Calculated properties

The initial uptake of tetrakis(dimethylamido)hafnium after the inhibitor butylphosphonic acid (100 Pa; a layer with a one-molecule gap in each cell wherever it stays) on TiN(111) with a monolayer of O occupying the next N sites and an H:O ratio of 1:3 in that layer, versus amorphous HfO2 with 6.7 OH per nm² (gas-phase precursor at a pressure of 10 Pa) was studied in transition-state theory on rev-vdW-DF2//r2SCAN+rVV10 (no better than guessing on published processes) (remark: this method missed its lab check on sticking probabilities; first steps on ideal surfaces, not a film's selectivity; one patch of a glass that a learned potential made; the limits are for a further step that takes 1 s or no time; this approach missed its lab check on selectivity; uptake on HfO2 may be too high; uptake on oxidised TiN is rough), where its lower limit of log10 of the uptake rate on oxidised TiN over that on HfO2 at 150 °C equals 0.0, its lower limit of log10 of the uptake rate on oxidised TiN over that on HfO2 at 250 °C equals 0.1, its lower limit of log10 of the uptake rate on oxidised TiN over that on HfO2 at 350 °C equals 1.2, its upper limit of log10 of the uptake rate on oxidised TiN over that on HfO2 at 150 °C equals 2.9, its upper limit of log10 of the uptake rate on oxidised TiN over that on HfO2 at 250 °C equals 4.3 and its upper limit of log10 of the uptake rate on oxidised TiN over that on HfO2 at 350 °C equals 5.3.

the addition channel of the gas-phase MoO2Cl2 + Si2H6 reaction leading to Mo(SiH3O)2Cl2 was studied in r2SCAN-D4//ωB97X-D3(BJ) (remark: not checked against measurements), where its ΔHr(T = 298 K) equals -119.8 kJ/mol.

Within r2SCAN+rVV10, the etch step (*Ge)2(*GeH)SiF + HF(g) + H2O(g) → (*Ge)2SiF2 + *GeH2 + H2O(g) (HF breaking the Si-Ge dimer bond, with H2O as the proton's relay; Ge in place of three of the site's Si neighbours) on Si(100) 2×1 with both atoms of every dimer bearing one H (1.18 nm² supercell) (remark: the saddle covers only a later part of the step) is found to have a r(Si-F) at the TS, bond formed of 1.67 Å, a r(O-H) at the TS, bond formed of 1.01 Å, a r(Ge-H) at the TS, bond formed of 2.13 Å, a fluorine-hydrogen distance in the transition-state geometry, for the bond that breaks of 1.53 Å, an oxygen-hydrogen distance in the transition-state geometry, for the bond that breaks of 1.04 Å and a silicon-germanium distance in the transition-state geometry, for the bond that breaks of 3.30 Å.

the decomposition of chemisorbed or physisorbed NCHCHN to surface-bound CHCHN and N on Al/Ni-terminated NiAl(110) was studied in RPBE//rev-vdW-DF2, where its Ea from the adsorbed reactant equals 1.95 eV.

An O atom (bonded to 1 In, 1 Ga and 1 Zn; 2.90 Å from the defect) at an O vacancy (charge 0; the missing O was bonded to 1 In and 2 Ga; nearest metals Ga at 1.5 Å, In at 1.9 Å, Ga at 2.7 Å, Zn at 3.2 Å and Zn at 3.3 Å) in low-density a-InGaZnO4 (ρ = 4.75 g/cm³) was studied in LAK on r2SCAN geometries (remark: such values missed their lab check; a learned potential made the glass), where its C_Q (e²qQ/h) of ¹⁷O equals 4.86 MHz.

Within optB88-vdW//r2SCAN+rVV10, 1,2-ethanedithiol adsorbed on non-crystalline SiO2 with 4.1 surface OH groups per square nanometer (surface cell area 1.45 nm²) (remark: not checked against measurements; one patch of a glass that a learned potential made; the slab has a lower form) is found to have a molecular ΔE_ads (negative for binding) of -1.08 eV.

Within HSE06, substitutional F on the O site in amorphous Ga-Zn-O (Ga:Zn = 1:2) (oxygen position formerly bound to gallium (1.92 Å) and zinc (1.96, 1.99, 2.09 Å), electron chemical potential at the CBM, atomic references ½F2 and ½O2) (remark: a learned potential made the glass; not checked against measurements; one site in one model; the ion has left its site, so it's more like an interstitial near a neutral vacancy; includes a lasting rearrangement of the glass) is found to have an E^f (q = -1) of -0.46 eV.

O2 adsorbed on bare RuAl(110) (coverage 1.00 per nm², intact) was studied in RPBE (remark: at best metastable, as a reacted form is lower in r2SCAN+rVV10), where its min. d(O–Ru), adsorbate O to surface Ru equals 1.96 Å.

the gas-phase reaction Ga(tBu)3 + H2O → Ga(tBu)2(OH) + isobutane was studied in ωB97M-V//PBE0-D3(BJ) (remark: not checked against measurements), where its 298 K reaction enthalpy equals -106.4 kJ/mol, its Gibbs free energy change of the reaction at 298 K and 1 bar equals -120 kJ/mol, its Gibbs free energy change of the reaction at 500 K and 1 bar equals -129 kJ/mol and its Gibbs free energy change of the reaction at 700 K and 1 bar equals -138 kJ/mol.

Within B3LYP-D4/C-PCM, the Si–Si cleavage step involving two HF molecules in aqueous silicon etching (cluster model Si(SiH3)F2-SiH3) (3 more waters included explicitly, 1 mol dm⁻³ etchant with its components already associated, proceeds associatively) (remark: this method missed its lab check) is found to have a free energy rise between the two structures that determine the ωB97M-V barrier (25 °C) of 114.1 kJ/mol.

Within RPBE on rescaled rev-vdW-DF2 geometries, the Pt(111) slab with a single Cl-for-Pt substitution at 4.6 Å depth (remark: the same calculation in rev-vdW-DF2 missed its lab check on pure metals) is found to have a Cl_Pt defect formation energy with chemical potentials fixed by gas-phase HCl minus ½ H2 for Cl and the elemental solid for Pt of 3.82 eV.

The reaction SiH2Cl2(g) → SiH2Cl* + Cl* (dissociative adsorption) at the two atoms of one dimer (bare Si and bare Si) on otherwise H-covered Si(001)-2×1, with one P atom just under the site (2.36 nm² cell) was studied in rev-vdW-DF2//r2SCAN+rVV10 (remark: r2SCAN+rVV10 missed its lab check on barriers; a lower path may exist), where its activation barrier relative to the adsorbed state equals 0.23 eV, its ETS relative to separated reactants equals -0.09 eV, its barrier for the back reaction out of an intermediate equals 1.33 eV and its overall reaction barrier, maximum energy rise from any state to a subsequent state equals 0.23 eV.